Computed values

| compound | symmetry | system | theory | remark | result |
|---|---|---|---|---|---|
| Mo(C6H6)2(g) + 24 H2O(g) → Mo(s) + 12 CO2(g) + 30 H2(g) | - | - | rev-vdW-DF2 | this method missed its lab check, putting depositions too far uphill | ΔEel for the reaction 9.60 eV; reaction Gibbs energy at 200 °C with all gaseous species at partial pressures of 1 bar -4.23 eV; reaction Gibbs energy at 300 °C with all gaseous species at partial pressures of 1 bar -6.03 eV; reaction Gibbs energy at 400 °C with all gaseous species at partial pressures of 1 bar -7.91 eV |
| Si(001)-(2×1) with no spectator adsorbates around the reaction site | - | reaction F* + H* → HF(g) (recombinative desorption) at the two atoms of one dimer (Si-F and Si-H), lateral cell area of 2.36 nm² | r2SCAN+rVV10 | not checked against measurements | reaction energy with products at infinite separation 3.11 eV |
| alpha-quartz silicon dioxide | P3_221, #154 | Zr_Si–C_Si, charge +1, spin 1/2, about C1 symmetry, nucleus: Zr with 4 O at 1.90 to 2.07 Å, part of the defect, 2.98 Å from the atom with the most spin | HSE | the isotropic part is numerically unsure by about 3 MHz; the isotropic part lacks core polarization | isotropic ⁹¹Zr HFCC 0.80 MHz |
| pristine 4H-SiC(11-20) slab after HCl adsorption at 0.9 per nm² | - | A = 1.07 nm² per surface cell | RPBE//r2SCAN+rVV10 | r2SCAN+rVV10 missed its lab check on level shifts | ΔE_vac vs. the unmodified surface (referenced to the potential deep in the slab) 0.08 eV |
| [Co(C4H5NO4)(H2O)3] dissolved in water | - | octahedral, quartet, ligand bound by 1 amine N and 2 carboxyl O; ligand, in any protonation state: L-aspartate | ωB97M-V/SMD//B3LYP-D4 with no outer waters | - | Co–O(carboxy) WBI 0.19; WBI of the Co–N bond to the ligand's amino group 0.21; lowest Co–H2O bond order (Wiberg) 0.13; Co–H₂O Wiberg bond order (highest value) 0.14 |
| fluorinated m-HfO2(-111) slab with 18.3 F atoms per nm² of surface | - | surface Hf atom (bonded to 3 O and 4 F, and to C of the adsorbate; 2.2 Å below the adsorbate-free surface's top heavy atom) beside intact adsorbed AlMe3, adsorbed at an areal density of 0.76/nm² | PBEsol ΔSCF on r2SCAN+rVV10 geometries | its lab check passed, but had no case like this; the surface is metastable, as it has a lower form; partly dissociated, with a bond stretched by over 18%; its calibration, in a metal, may not carry over; at best metastable, as a reacted form is lower; a bond of the surface opens; less sure, as electrons probably drifted into a level that the hole pulls down; less sure for a transition metal in a compound | BE(Hf 4f7/2) relative to E_vac of the surface prior to adsorption (single-line experimental calibration) 23.86 eV |
| Rh(acac)(CO)2* → Rh(acac)(CO)* + CO* on Rh(211) with 4.5 Si per nm² preadsorbed | - | 1.78 nm² cell, acac: acetylacetonate | rev-vdW-DF2 | this method missed its lab check on clean surfaces' barriers; it binds differently on the clean surface | ETS(covered) − ETS(clean), both relative to the gas phase 1.19 eV |
| interstitially incorporated Li in amorphous Ta75Si25 | - | initially placed in the largest voids and relaxed, averaged over sites | PBEsol on r2SCAN geometries | not checked against measurements; a learned potential made the glass | insertion energy relative to bulk Li 1.36 eV |
| a-In–Ga–Zn–O with cation ratio In:Ga:Zn = 1:4:1 | - | O atom (neighbours Ga at 1.93 Å (which has 5 O), In at 2.11 Å (6 O), In at 2.27 Å (6 O)), defect-free quenched configuration #2, spectral broadening 1 eV, measured ZnO peak used as the energy calibration standard | LAK with a full core hole on r2SCAN geometries | such values missed their lab check; a learned potential made the glass | O K-edge XANES peak energy (peak 5 of 5) 545.0 eV |
| HfO2 (monoclinic, (010) orientation) between TiN(001) electrode layers | - | N atom (bonded to 5 Ti at 2.06 to 2.15 Å; 2.5 Å from the defect's centre; 2.1 Å into the electrode from the electrode's outer plane) at Al on Ti's site (0.4 Å outside the electrode's outer plane) in a stack | PBEsol ΔSCF on r2SCAN geometries | atoms' shifts narrowly missed their lab check; one small model of the interface; the stack has a lower, rebuilt form | N 1s core-level shift (CLS) referenced to the same atom in the defect-free cell -0.29 eV; N 1s core-level shift in the initial-state approximation, with respect to the same atom in the absence of the defect -0.29 eV; screening part of the defect-induced N 1s core-level shift (same atom, with vs. without the defect) 0.00 eV |
| decomposition of Al(CH3)3* to Al(CH3)2* + CH3* on PF3-covered Al/Co-terminated CoAl(110) at 3.3 PF3/nm² | - | lateral cell area: 0.91 nm² | harmonic transition-state theory on RPBE//rev-vdW-DF2 | it may split as it lands; no saddle, as the path falls straight to the products; DFT didn't follow the whole path; the reactant is unbound in this method, so this means little | log10 of the forward rate constant in s⁻¹ at 200 °C 12.8; log10 of the forward rate constant in s⁻¹ at 300 °C 12.9; log10 of the forward rate constant in s⁻¹ at 400 °C 12.9 |
| aqueous Si-O scission with H2O2 as the etching species (no O-O cleavage, SiF3-OSi(OH)3 cluster for SiO2) | - | associative attack at 1 molar etchant, with 3 more water molecules included explicitly | ωB97M-V/SMD//B3LYP-D4 | this method missed its lab check | G_rel of the reactant complex (RC) at 25 °C, with the infinitely separated reactants set to zero 15.4 kJ mol⁻¹; Gibbs free energy of the first transition state (Si-O bond formation and H transfer) relative to the separated reactants at 25 °C 26.1 kJ mol⁻¹; Gibbs free energy of the first intermediate (adduct) relative to the separated reactants at 25 °C 25.1 kJ mol⁻¹; ΔG of TS2 vs. separated reactants (Si–O formation, 25 °C) 55.6 kJ mol⁻¹; Gibbs free energy of the second intermediate (adduct) relative to the separated reactants at 25 °C 41.9 kJ mol⁻¹; Gibbs free energy change at 25 °C from the isolated reactants to the third transition state (transfer of hydrogen) 48.8 kJ mol⁻¹ |
| [Zr(C6H5O3)(OH)3(H2O)] dissolved in water | - | distorted octahedral, singlet, ligand bound by 1 carbonyl O and 1 phenolic O; ligand, in any protonation state: maltolate | B3LYP-D4/C-PCM with no outer waters | - | oxygen–hydrogen bond length for the most positive hydrogen 0.971 Å; zero-point energy 424.3 kJ mol⁻¹; coordination number of the Zr center 6 |
| N/H anion-codoped Pca21 ZrO2, N on 3.12% and H on 3.12% of the anion sublattice | - | Zr32O60N2H2 supercell, cell shape and volume relaxed to zero stress | r2SCAN+rVV10 | - | ⟨δ_polar⟩ of the anions from fluorite sites 0.280 Å |
| aqueous peracetic acid oxidizing the Ge-Ge bond of the SiGe model cluster GeH(GeH3)(SiH3)-GeH3 | - | 3 additional explicit water molecules, 1 M etchant, single-step oxidation | r2SCAN-D4/SMD//B3LYP-D4 | this method missed its lab check; B3LYP-D4 and ωB97M-V disagree, so the saddle may be misplaced; ωB97M-V's barriers for Ge and SiGe are far above those from measured etch rates | common logarithm of the transition-state theory (TST) rate per bond per second in 1 molar etchant at 25 °C -3.3 |
| a-In–Ga–Zn–O with cation ratio In:Ga:Zn = 1:3:2 | - | O atom (neighbours Ga at 1.84 Å (which has 4 O), Ga at 1.86 Å (4 O), In at 2.24 Å (5 O); 2.74 Å from the defect) at an O vacancy holding one H (charge +1; as H on metal; the missing O was bonded to 2 In and 1 Ga; nearest metals In at 1.9 Å, In at 2.1 Å, Ga at 2.8 Å, Zn at 3.3 Å and Ga at 3.4 Å) | LAK ΔSCF on r2SCAN geometries | not checked against measurements; a learned potential made the glass; without the cell's charged background, about 0.2 eV higher per unit of positive charge | O 1s chemical shift in binding energy, referenced to the average of all O sites in the defect-free film 0.46 eV |